Bi4CdTe7 (P-3m1) | r2SCAN+D4 | ΔE$_{f}$: -0.30 eV/atom
Cu2CdSiTe2S2 (C2) | r²SCAN | volume: 23.2 Å³/atom